At the r²SCAN+rVV10 level, 2H-tin(IV) sulfide [P-3m1, No. 164] shows an atomic volume of 23.1 Å^3/atom.
At the GGA-PBE level, GaTaC2(11-20) surface [R3m, No. 160] (6.9 Å thick layer) shows an E_vac − E_VBM of 4.22 eV.